* Hf-doped MgZnO₂ (Pmc2₁), 6.25% Hf_Mg, 1.3×10²¹ cm⁻³, long-range-ordered alloy, regularly spaced neutral dopants, constrained to the pristine r2SCAN cell, no SO coupling: LAK on r2SCAN geometries (remark: the same calculation in HSE06 missed its lab check) calculated doping-induced band gap change between the host-like band edges -0.057 eV
* 2H-WSe₂:O (P63/mmc, [O] = 6.7×10²⁰ cm⁻³, 2.08% of Se sites), layered bulk, periodic dopants (q = 0), undoped r2SCAN+rVV10 cell, w/o SOC: HSE06 on r2SCAN+rVV10 geometries (remark: this method missed its lab check) calculated doping-induced band gap change between the host-like band edges 0.005 eV
* CdTe (F-43m) with Cu on 6.25% of the Cd sites (9.0×10²⁰ cm⁻³), periodic array of neutral dopants, at the undoped r2SCAN+rVV10 lattice, no spin-orbit coupling: TASK on r2SCAN geometries (remark: the same calculation in HSE06 missed its lab check) calculated doping-induced band gap change between the host-like band edges -0.177 eV
* Bi-substituted GaSb (F-43m, 3.12% Bi occupancy on the Sb site, 5.5×10²⁰ cm⁻³), non-SOC calculation, ordered array of charge-neutral dopants, undoped r2SCAN+rVV10 cell parameters: TASK on r2SCAN geometries (remark: the same calculation in HSE06 missed its lab check) calculated doping-induced band gap change between the host-like band edges -0.047 eV